Calculations on Zn2CdBe4STe6 (space group Cm) with r2SCAN yield an average nearest-neighbor distance at the 4-coordinate Be site of 2.430 Å.